## BaSr2In3Sn3H3 in R3
r2SCAN0 results
remark: doubtful: it includes the strain energy of another functional's geometry
ΔH_mix relative to BaInSnH (P3m1) and SrInSnH (P3m1): 0.473 meV atom⁻¹